Mg2Zn2Si3As6S (P1) by r²SCANh -> heat of formation -0.51 eV/atom
TlAuGeTe3 (I422) by r²SCAN -> heat of formation -0.17 eV/atom